First-principles data

Q: What does Boltzmann equation in r2SCAN+U give for K<sub>2</sub>Cu<sub>9</sub>CdV<sub>6</sub>O<sub>26</sub> [Pm] (remark: without scattering by spins)?
A: The lattice thermal conductivity anisotropy κ<sub>max</sub>/κ<sub>min</sub> at 300 K (r2SCAN+U) is 2.31, the lattice thermal conductivity along the least conductive direction at 300 K (r2SCAN+U) is 0.60 W m-1 K-1 and the orientation-averaged phonon thermal conductivity at T = 300 K from r²SCAN+U Boltzmann transport calculations is 1.03 W m-1 K-1.

Q: What does Boltzmann equation in r2SCAN+U give for Ni6O7 [P-1] (remark: without scattering by spins)?
A: The lattice thermal conductivity anisotropy κ<sub>max</sub>/κ<sub>min</sub> at 300 K (r2SCAN+U) is 1.26, the lattice thermal conductivity along the least conductive direction at 300 K (r2SCAN+U) is 8.30 W m-1 K-1 and the orientation-averaged phonon thermal conductivity at T = 300 K from r²SCAN+U Boltzmann transport calculations is 9.70 W m-1 K-1.

Task: estimate the Boltzmann equation in r2SCAN+U result for LiMnVO4 [Cmcm] (remark: without scattering by spins).
Answer: lattice thermal conductivity anisotropy κ<sub>max</sub>/κ<sub>min</sub> at 300 K (r2SCAN+U) 1.24, lattice thermal conductivity along the least conductive direction at 300 K (r2SCAN+U) 5.55 W m-1 K-1 and orientation-averaged phonon thermal conductivity at T = 300 K from r²SCAN+U Boltzmann transport calculations 6.16 W m-1 K-1

Q: What does Boltzmann equation in r2SCAN+U give for Mg<sub>3</sub>MnO<sub>4</sub> [I4/mmm] (remark: without scattering by spins)?
A: The lattice thermal conductivity anisotropy κ<sub>max</sub>/κ<sub>min</sub> at 300 K (r2SCAN+U) is 1.04, the lattice thermal conductivity along the least conductive direction at 300 K (r2SCAN+U) is 19.6 W m-1 K-1 and the orientation-averaged phonon thermal conductivity at T = 300 K from r²SCAN+U Boltzmann transport calculations is 20.15 W m-1 K-1.

Q: What does Boltzmann equation in r2SCAN+U give for Y<sub>2</sub>Cu<sub>2</sub>O<sub>5</sub> [Pnma] (remark: without scattering by spins)?
A: The lattice thermal conductivity anisotropy κ<sub>max</sub>/κ<sub>min</sub> at 300 K (r2SCAN+U) is 1.03, the lattice thermal conductivity along the least conductive direction at 300 K (r2SCAN+U) is 6.42 W m-1 K-1 and the orientation-averaged phonon thermal conductivity at T = 300 K from r²SCAN+U Boltzmann transport calculations is 6.52 W m-1 K-1.

Task: estimate the Boltzmann equation in r2SCAN+U result for CaNi<sub>2</sub>F<sub>6</sub> [P-31m] (remark: without scattering by spins).
Answer: lattice thermal conductivity anisotropy κ<sub>max</sub>/κ<sub>min</sub> at 300 K (r2SCAN+U) 1.54, lattice thermal conductivity along the least conductive direction at 300 K (r2SCAN+U) 5.74 W m-1 K-1 and orientation-averaged phonon thermal conductivity at T = 300 K from r²SCAN+U Boltzmann transport calculations 7.80 W m-1 K-1

Q: What does Boltzmann equation in r2SCAN+U give for SrW<sub>2</sub>O<sub>6</sub> [C2/m] (remark: without scattering by spins)?
A: The lattice thermal conductivity anisotropy κ<sub>max</sub>/κ<sub>min</sub> at 300 K (r2SCAN+U) is 1.93, the lattice thermal conductivity along the least conductive direction at 300 K (r2SCAN+U) is 3.01 W m-1 K-1 and the orientation-averaged phonon thermal conductivity at T = 300 K from r²SCAN+U Boltzmann transport calculations is 4.69 W m-1 K-1.

Task: estimate the Boltzmann equation in r2SCAN+U result for chromium antimonate (CrSbO<sub>4</sub>) [Cmmm] (remark: without scattering by spins).
Answer: lattice thermal conductivity anisotropy κ<sub>max</sub>/κ<sub>min</sub> at 300 K (r2SCAN+U) 2.17, lattice thermal conductivity along the least conductive direction at 300 K (r2SCAN+U) 34.8 W m-1 K-1 and orientation-averaged phonon thermal conductivity at T = 300 K from r²SCAN+U Boltzmann transport calculations 52.05 W m-1 K-1

Task: estimate the Boltzmann equation in r2SCAN+U result for Pr<sub>2</sub>NiZrO<sub>6</sub> [P2<sub>1</sub>/c] (remark: without scattering by spins).
Answer: lattice thermal conductivity anisotropy κ<sub>max</sub>/κ<sub>min</sub> at 300 K (r2SCAN+U) 1.2, lattice thermal conductivity along the least conductive direction at 300 K (r2SCAN+U) 3.79 W m-1 K-1 and orientation-averaged phonon thermal conductivity at T = 300 K from r²SCAN+U Boltzmann transport calculations 4.22 W m-1 K-1

Task: estimate the Boltzmann equation in r2SCAN+U result for wurtzite CoO [P63mc] (remark: without scattering by spins).
Answer: lattice thermal conductivity anisotropy κ<sub>max</sub>/κ<sub>min</sub> at 300 K (r2SCAN+U) 1.14, lattice thermal conductivity along the least conductive direction at 300 K (r2SCAN+U) 52.73 W m-1 K-1 and orientation-averaged phonon thermal conductivity at T = 300 K from r²SCAN+U Boltzmann transport calculations 55.12 W m-1 K-1

Task: estimate the Boltzmann equation in r2SCAN+U result for ilmenite-type manganese metastannate [R-3] (remark: without scattering by spins).
Answer: lattice thermal conductivity anisotropy κ<sub>max</sub>/κ<sub>min</sub> at 300 K (r2SCAN+U) 1.34, lattice thermal conductivity along the least conductive direction at 300 K (r2SCAN+U) 6.98 W m-1 K-1 and orientation-averaged phonon thermal conductivity at T = 300 K from r²SCAN+U Boltzmann transport calculations 8.56 W m-1 K-1

Q: What does Boltzmann equation in r2SCAN+U give for tetragonal spinel manganese orthotitanate (remark: without scattering by spins)?
A: The lattice thermal conductivity anisotropy κ<sub>max</sub>/κ<sub>min</sub> at 300 K (r2SCAN+U) is 1.05, the lattice thermal conductivity along the least conductive direction at 300 K (r2SCAN+U) is 6.90 W m-1 K-1 and the orientation-averaged phonon thermal conductivity at T = 300 K from r²SCAN+U Boltzmann transport calculations is 7.03 W m-1 K-1.

Task: estimate the Boltzmann equation in r2SCAN+U result for ScWO<sub>4</sub> [Cmmm] (remark: without scattering by spins).
Answer: lattice thermal conductivity anisotropy κ<sub>max</sub>/κ<sub>min</sub> at 300 K (r2SCAN+U) 2.26, lattice thermal conductivity along the least conductive direction at 300 K (r2SCAN+U) 14.08 W m-1 K-1 and orientation-averaged phonon thermal conductivity at T = 300 K from r²SCAN+U Boltzmann transport calculations 20.68 W m-1 K-1

Q: What does Boltzmann equation in r2SCAN+U give for Li<sub>2</sub>Ni<sub>3</sub>AlO<sub>6</sub> [C2] (remark: without scattering by spins)?
A: The lattice thermal conductivity anisotropy κ<sub>max</sub>/κ<sub>min</sub> at 300 K (r2SCAN+U) is 1.21, the lattice thermal conductivity along the least conductive direction at 300 K (r2SCAN+U) is 9.28 W m-1 K-1 and the orientation-averaged phonon thermal conductivity at T = 300 K from r²SCAN+U Boltzmann transport calculations is 10.55 W m-1 K-1.

Q: What does Boltzmann equation in r2SCAN+U give for VO [Pmmn] (remark: without scattering by spins)?
A: The lattice thermal conductivity anisotropy κ<sub>max</sub>/κ<sub>min</sub> at 300 K (r2SCAN+U) is 1.32, the lattice thermal conductivity along the least conductive direction at 300 K (r2SCAN+U) is 55.59 W m-1 K-1 and the orientation-averaged phonon thermal conductivity at T = 300 K from r²SCAN+U Boltzmann transport calculations is 63.84 W m-1 K-1.

Task: estimate the Boltzmann equation in r2SCAN+U result for α-manganese sulfate (remark: without scattering by spins).
Answer: lattice thermal conductivity anisotropy κ<sub>max</sub>/κ<sub>min</sub> at 300 K (r2SCAN+U) 1.59, lattice thermal conductivity along the least conductive direction at 300 K (r2SCAN+U) 3.13 W m-1 K-1 and orientation-averaged phonon thermal conductivity at T = 300 K from r²SCAN+U Boltzmann transport calculations 3.91 W m-1 K-1

Task: estimate the Boltzmann equation in r2SCAN+U result for mullite-type PrMn<sub>2</sub>O<sub>5</sub> (remark: without scattering by spins).
Answer: lattice thermal conductivity anisotropy κ<sub>max</sub>/κ<sub>min</sub> at 300 K (r2SCAN+U) 1.47, lattice thermal conductivity along the least conductive direction at 300 K (r2SCAN+U) 10.71 W m-1 K-1 and orientation-averaged phonon thermal conductivity at T = 300 K from r²SCAN+U Boltzmann transport calculations 13.35 W m-1 K-1

Task: estimate the Boltzmann equation in r2SCAN+U result for Bi<sub>3</sub>FeO<sub>7</sub> [P2<sub>1</sub>] (remark: without scattering by spins).
Answer: lattice thermal conductivity anisotropy κ<sub>max</sub>/κ<sub>min</sub> at 300 K (r2SCAN+U) 1.37, lattice thermal conductivity along the least conductive direction at 300 K (r2SCAN+U) 1.58 W m-1 K-1 and orientation-averaged phonon thermal conductivity at T = 300 K from r²SCAN+U Boltzmann transport calculations 1.90 W m-1 K-1

Task: estimate the Boltzmann equation in r2SCAN+U result for huebnerite manganese tungstate (remark: without scattering by spins).
Answer: lattice thermal conductivity anisotropy κ<sub>max</sub>/κ<sub>min</sub> at 300 K (r2SCAN+U) 2.13, lattice thermal conductivity along the least conductive direction at 300 K (r2SCAN+U) 3.61 W m-1 K-1 and orientation-averaged phonon thermal conductivity at T = 300 K from r²SCAN+U Boltzmann transport calculations 5.44 W m-1 K-1

Q: What does Boltzmann equation in r2SCAN+U give for wolframite-type MnMoO4 [P2/c] (remark: without scattering by spins)?
A: The lattice thermal conductivity anisotropy κ<sub>max</sub>/κ<sub>min</sub> at 300 K (r2SCAN+U) is 2.62, the lattice thermal conductivity along the least conductive direction at 300 K (r2SCAN+U) is 2.72 W m-1 K-1 and the orientation-averaged phonon thermal conductivity at T = 300 K from r²SCAN+U Boltzmann transport calculations is 4.76 W m-1 K-1.

Q: What does Boltzmann equation in r2SCAN+U give for Sr<sub>2</sub>Mn(CO<sub>3</sub>)F<sub>5</sub> [P2<sub>1</sub>/c] (remark: without scattering by spins)?
A: The lattice thermal conductivity anisotropy κ<sub>max</sub>/κ<sub>min</sub> at 300 K (r2SCAN+U) is 1.21, the lattice thermal conductivity along the least conductive direction at 300 K (r2SCAN+U) is 1.00 W m-1 K-1 and the orientation-averaged phonon thermal conductivity at T = 300 K from r²SCAN+U Boltzmann transport calculations is 1.08 W m-1 K-1.

Task: estimate the Boltzmann equation in r2SCAN+U result for Lu<sub>2</sub>MnTiO<sub>6</sub> [P2<sub>1</sub>/c] (remark: without scattering by spins).
Answer: lattice thermal conductivity anisotropy κ<sub>max</sub>/κ<sub>min</sub> at 300 K (r2SCAN+U) 1.2, lattice thermal conductivity along the least conductive direction at 300 K (r2SCAN+U) 2.06 W m-1 K-1 and orientation-averaged phonon thermal conductivity at T = 300 K from r²SCAN+U Boltzmann transport calculations 2.27 W m-1 K-1

Q: What does Boltzmann equation in r2SCAN+U give for Cu<sub>2</sub>FeO<sub>4</sub> [Imma] (remark: without scattering by spins)?
A: The lattice thermal conductivity anisotropy κ<sub>max</sub>/κ<sub>min</sub> at 300 K (r2SCAN+U) is 1.18, the lattice thermal conductivity along the least conductive direction at 300 K (r2SCAN+U) is 5.27 W m-1 K-1 and the orientation-averaged phonon thermal conductivity at T = 300 K from r²SCAN+U Boltzmann transport calculations is 5.63 W m-1 K-1.

Task: estimate the Boltzmann equation in r2SCAN+U result for Ti<sub>2</sub>VO<sub>4</sub> [Fdd2] (remark: without scattering by spins).
Answer: lattice thermal conductivity anisotropy κ<sub>max</sub>/κ<sub>min</sub> at 300 K (r2SCAN+U) 1.53, lattice thermal conductivity along the least conductive direction at 300 K (r2SCAN+U) 8.41 W m-1 K-1 and orientation-averaged phonon thermal conductivity at T = 300 K from r²SCAN+U Boltzmann transport calculations 10.31 W m-1 K-1